Within HSE12, VNb7 (P4/mmm) is found to have a density of states within about 0.2 eV of the Fermi energy of 1.139 states/eV per atom.
FePtSe (P-3m1) was studied in rev-vdW-DF2, where its reflectance R at λ = 589 nm equals 54.55 %, its optical constant n at 589 nm equals 3.115, its optical extinction coefficient at a wavelength of 589 nm equals 3.237, its optical constant n at 193 nm equals 1.794 and its optical extinction coefficient at a wavelength of 193 nm equals 2.011.